Computed values

| formula | space group | system | method | mean distance to the nearest neighbour [Å] | distance between the film's outermost nuclei [Å] | shortest distance between two atoms [Å] |
|---|---|---|---|---|---|---|
| CoNi₂Cu | R3̄m, #166 | (112̄0) surface, 3.7 Å film | r2SCAN meta-GGA | 2.334 | 2.434 | 2.191 |
| IrCoNiAl3 | Amm2 | (010) surface, 4.1 Å film | r2SCAN meta-GGA | 2.486 | 2.141 | 2.462 |